{"compound": "AgCd2AlTe4", "space_group": "Pmm2, no. 25", "system": "neutral Te antisite on the Cd site, 32-atom supercell, referenced to the pure elements", "method": "PET-OMat-S (machine-learned potential)", "formation energy E_f [eV]": 1.80}
{"compound": "B4AlNSb4", "space_group": "Cm, no. 8", "system": "neutral Al antisite on the B site (site 3 of 4), 30-atom supercell, referenced to the pure elements", "method": "DFT (LDA)", "remark": "doubtful: it includes the strain energy of another functional's geometry", "formation energy E_f [eV]": 0.76}
{"compound": "HfTi2GeO8", "space_group": "Pmmm", "system": "neutral Ti vacancy (site 2 of 2), 36-atom cell, from the pure elements", "method": "MACE-MPA-0 (machine-learned potential)", "formation energy E_f [eV]": 14.06}
{"compound": "BaSrF4", "space_group": "R-3m, no. 166", "system": "neutral Sr antisite on the Ba site, 24-atom supercell, referenced to the pure elements", "method": "PBE+D3", "remark": "doubtful: it includes the strain energy of another functional's geometry", "formation energy E_f [eV]": -0.10}
{"compound": "Mo4S3Se3Te2", "space_group": "Pm, no. 6", "system": "neutral Te vacancy (site 2 of 2), 24-atom supercell, referenced to the pure elements", "method": "rSCAN", "remark": "doubtful: it includes the strain energy of another functional's geometry", "formation energy E_f [eV]": 1.92}
{"compound": "CaMnSi", "space_group": "P4/nmm, no. 129", "system": "neutral Ca vacancy, 24-atom supercell, referenced to the pure elements", "method": "vdW-DF2", "remark": "doubtful: it includes the strain energy of another functional's geometry", "formation energy E_f [eV]": 1.77}
{"compound": "Ta3CN2", "space_group": "Pmm2", "system": "neutral Ta vacancy (site 1 of 4), 24-atom cell, from the pure elements", "method": "DFT (r2SCAN)", "formation energy E_f [eV]": 5.72}
{"compound": "PbGe", "space_group": "F-43m, no. 216", "system": "neutral Ge vacancy, 32-site supercell, μ_Ge at the Ge-rich limit", "method": "MACE-MPA-0 (machine-learned potential)", "formation energy E_f [eV]": -0.10}
{"compound": "CdHgZnTe3", "space_group": "P3m1, no. 156", "system": "neutral Hg vacancy, 24-atom supercell, referenced to the pure elements", "method": "DFT-PBEsol", "formation energy E_f [eV]": 1.47}
{"compound": "BiSeBr", "space_group": "Pnma, no. 62", "system": "neutral Bi vacancy, 24-atom supercell, referenced to the pure elements", "method": "PBE+D3", "remark": "doubtful: it includes the strain energy of another functional's geometry", "formation energy E_f [eV]": 2.73}
{"compound": "RhPt", "space_group": "R-3m", "system": "neutral Pt vacancy, 32-atom cell, Pt-rich", "method": "optB88-vdW", "remark": "doubtful: it includes the strain energy of another functional's geometry", "formation energy E_f [eV]": 0.73}
{"compound": "Hf3ZrO8", "space_group": "Pmm2, no. 25", "system": "neutral O vacancy (site 1 of 6), 48-atom supercell, referenced to the pure elements", "method": "DFT-PBE", "remark": "doubtful: it includes the strain energy of another functional's geometry", "formation energy E_f [eV]": 5.73}
{"compound": "AgP2", "space_group": "P21/c", "system": "neutral Ag interstitial, 24-atom cell, P-rich", "method": "PET-OMat-S (machine-learned potential)", "formation energy E_f [eV]": 1.86}
{"compound": "W4MoS5Se5", "space_group": "Cm, no. 8", "system": "neutral Se antisite on the S site (site 4 of 5), 30-atom supercell, referenced to the pure elements", "method": "PBE+D3(BJ)", "formation energy E_f [eV]": 0.58}
{"compound": "NaMnSb", "space_group": "P4/nmm", "system": "neutral Mn vacancy, 24-atom cell, from the pure elements", "method": "SevenNet-0 (machine-learned potential)", "formation energy E_f [eV]": -0.05}
{"compound": "stishovite (SiO2)", "space_group": "P42/mnm", "system": "neutral Si vacancy, 24-atom cell, Si-rich", "method": "AM05", "remark": "doubtful: it includes the strain energy of another functional's geometry", "formation energy E_f [eV]": 13.79}
{"compound": "TaWSSe3", "space_group": "P3m1", "system": "neutral Se vacancy (site 1 of 3), 24-atom cell, from the pure elements", "method": "DFT (LDA)", "remark": "doubtful: it includes the strain energy of another functional's geometry", "formation energy E_f [eV]": 2.85}
{"compound": "Hf2Zr2N3", "space_group": "R3m", "system": "neutral Hf vacancy (3-fold site), under -0.8% of biaxial strain in the (0001) plane (on the ordered crystal's own axes), 28-atom cell, from the pure elements", "method": "DFT (r2SCAN)", "formation energy E_f [eV]": 2.86}
{"compound": "SnO2", "space_group": "I4/m", "system": "neutral Li interstitial, 36-atom cell, O-rich", "method": "MACE-MPA-0+D3(BJ) (machine-learned potential)", "formation energy E_f [eV]": -2.61}
{"compound": "InScAl4N6", "space_group": "P3m1", "system": "neutral N vacancy (site 5 of 6), 36-atom cell, from the pure elements", "method": "DFT-PBEsol", "formation energy E_f [eV]": 4.29}
{"compound": "WNbTe4", "system": "neutral Te vacancy (next to 1 Nb and 2 W) in a sheet, 36-atom cell, from the pure elements", "method": "DFT (r2SCAN)", "formation energy E_f [eV]": 2.33}
{"compound": "t-Te", "system": "neutral vacancy, 27-atom supercell, referenced to the pure elements", "method": "MACE-MPA-0 (machine-learned potential)", "remark": "doubtful: it relaxed to a cell whose proportions differ from the given one's by over 8%", "formation energy E_f [eV]": 0.24, "experimental value": "Te (P3121): vacancy formation energy = 0.8 eV (single crystal, approximate, from quenched-in acceptor concentration attributed to vacancies, quenching)"}
{"compound": "CoZnO3", "space_group": "R-3", "system": "neutral Co-on-Zn antisite, 40-atom cell, from the pure elements", "method": "SCAN", "remark": "doubtful: it includes the strain energy of another functional's geometry", "formation energy E_f [eV]": 0.32}
{"compound": "MoReS2Se2", "space_group": "P1, no. 1", "system": "neutral S self-interstitial, 24-atom supercell, referenced to the pure elements", "method": "rev-vdW-DF2", "remark": "doubtful: it includes the strain energy of another functional's geometry", "formation energy E_f [eV]": 3.02}
{"compound": "L10 NiFe", "system": "neutral Fe vacancy, 32-site supercell, μ_Ni at the Ni-rich limit", "method": "DFT-PBEsol", "formation energy E_f [eV]": 1.95}
{"compound": "Ga5AlAs6", "space_group": "P3m1, no. 156", "system": "neutral Al antisite on the As site (site 2 of 6), 36-atom supercell, referenced to the pure elements", "method": "rSCAN", "remark": "doubtful: it includes the strain energy of another functional's geometry", "formation energy E_f [eV]": 2.72}
{"compound": "HfSiO4", "space_group": "Cmmm, no. 65", "system": "neutral O self-interstitial, 24-atom supercell, referenced to the pure elements", "method": "RPBE", "remark": "doubtful: it includes the strain energy of another functional's geometry", "formation energy E_f [eV]": 3.48}
{"compound": "TaSnS4", "space_group": "P-3m1, no. 164", "system": "neutral interstitial H atom, 24-atom supercell, referenced to the pure elements", "method": "SevenNet-l3i5 (machine-learned potential)", "remark": "doubtful: it includes the strain energy of another functional's geometry", "formation energy E_f [eV]": 0.78}
{"compound": "WMoAl10", "space_group": "P312, no. 149", "system": "neutral Al vacancy (site 4 of 5), 36-atom supercell, referenced to the pure elements", "method": "PET-OMAD-S (machine-learned potential)", "formation energy E_f [eV]": 1.57}
{"compound": "Ge2Si3", "space_group": "Cm, no. 8", "system": "neutral Si antisite on the Ge site (next to 4 Ge), 30-site supercell, μ_Si at the Si-rich limit", "method": "r2SCAN+rVV10", "remark": "doubtful: it includes the strain energy of another functional's geometry", "formation energy E_f [eV]": 0.05}
{"compound": "Y2TaNbO8", "space_group": "P2, no. 3", "system": "neutral Ta self-interstitial, 24-atom supercell, referenced to the pure elements", "method": "DFT (r2SCAN)", "remark": "doubtful: it includes the strain energy of another functional's geometry", "formation energy E_f [eV]": 3.98}
{"compound": "ScGaAl2O6", "space_group": "R3, no. 146", "system": "neutral Ga antisite on the Al site (site 1 of 2), 40-atom supercell, referenced to the pure elements", "method": "DFT-PBE", "formation energy E_f [eV]": 3.07}